First-principles data

tetragonal Fe2B in I4/mcm; r²SCAN, under hydrostatic pressure; bulk modulus under hydrostatic pressure: 230.8 GPa
AgMg2GaSe4 in I-42m; r²SCAN+rVV10; magnetic moment: 0.00 μB/atom